DFT results

Compound; Symmetry; Case; Theory; Remark; Result
Sr3CaO4; Cmmm; Li on Sr's site, site 2a at 0 0 0; r2SCAN with HSE06 band edges; further charges may be stable; "unpaired electrons (charge 0) 1; unpaired electrons (charge -1) 0.00"
zinc-blende MgTe; -; Cu incorporated on the Mg sublattice; r2SCAN+rVV10 with HSE06 band edges; -; "unpaired electrons (charge +1) 0.00; unpaired electrons (charge 0) 1; unpaired electrons (charge -1) 0.00"
TiS3; P21/m; N incorporated on the S sublattice, Wyck. 2e, frac. coords [0.62, 0.25, 0.83]; r2SCAN+rVV10 with HSE06 band edges; -; "unpaired electrons (charge 0) 1; unpaired electrons (charge -1) 0.00"
Li5La5Si4N12; P-4b2; Si vacancy; r2SCAN with HSE06 band edges; -; "unpaired electrons (charge +2) 0.00; unpaired electrons (charge +1) 1; unpaired electrons (charge 0) 0.00; unpaired electrons (charge -1) 1; unpaired electrons (charge -2) 0.00; unpaired electrons (charge -4) 0.00"